Computed values

compound, case, method, remark, Ea from the adsorbed state [eV]
clean TiN(100) surface, "reaction MoO2Cl2 → MoO2Cl* + Cl* at a full inhibitor layer of ethanethiol (bound by EtSH → C2H5S* + ½ H2; 5.0 per nm²), less one molecule per cell,, lateral cell area: 1.78 nm²", optB88-vdW//r2SCAN+rVV10, "not checked against measurements; from a constrained structure, not a true saddle; its electronic state is in doubt; the inhibitors move aside, over an unknown barrier", 0.76